Calculated properties

According to ωB97X-D3(BJ), the reactant complex of the gas-phase protolysis W(OH)2Cl4 + H2O → W(OH)3Cl3 + HCl (singlet) has a W-Cl internuclear distance for the bond broken in going from reactants to products of 2.39 Å, a W-Cl Mayer bond order (bond broken by the reaction) of 0.89, a H-O internuclear distance for the bond broken in going from reactants to products of 0.97 Å, a H-O Mayer bond order (bond broken by the reaction) of 0.97, a r(W–O) for the bond made in the reaction of 3.79 Å and a Mayer bond order (MBO) of the W–O bond created during the reaction of 0.03.